scalar-relativistic LDA predicts that an isolated system of one neutral niobium atom and one neutral cesium atom (lowest electronic state found, head-on collision, by centre-of-mass energy) (remark: not checked against measurements) has a closest-approach distance at 1 eV of 2.172 Å, a closest-approach distance at 3 eV of 2.029 Å, a closest-approach distance at 10 eV of 1.805 Å, a closest-approach distance at 30 eV of 1.555 Å, a closest-approach distance at 100 eV of 1.255 Å and a closest-approach distance at 300 eV of 0.975 Å.
transition-state theory on ωB97M-V//r²SCAN+rVV10 gives the reaction NH2* + phenol → OPh* + NH3 on amorphous Si3N4 with 4.3 NH2 and 4.3 NH per nm² (1.16 nm² cell, gas at 10 Pa) (remark: not checked against measurements; its edge-sharing tetrahedra may be unusually reactive; one patch of a glass that a learned potential made; the slab has a lower form; with estimated vibrations) an Arrhenius activation energy of the gaseous product's desorption step, 250 °C of 0.44 eV and a decadic logarithm of the rate constant for release of the gaseous product from the surface in s⁻¹ at 250 °C of 12.0.
RPBE//rev-vdW-DF2 predicts that the reaction Ir(MeCp)(chd)* + O* → Ir(chd)* + cyclo[C(CH3)(O)CHCHCHCH]* on Ir(211) (chd: 1,3-cyclohexadiene) (remark: this method puts whole depositions too far uphill) has an energy change of the surface reaction, each species adsorbed on its own of -0.68 eV.
LAK + Landauer transport gives the hcp Ru (21-31) twin grain boundary with N solute atoms (interstitial, 3.21 solute atoms per nm²) (remark: the same calculation in r2SCAN missed its lab check on pure metals' clean boundaries; may not be converged) an additional specific resistance due to the solute of 0.173 fΩ m², an area-normalized resistance of 0.951 fΩ m², a 1 − T̄ (T̄ = mean electron transmission probability) of 59.1 % and a Landauer–Büttiker conductance per unit area of 0.6210 ×10¹⁵ S/m².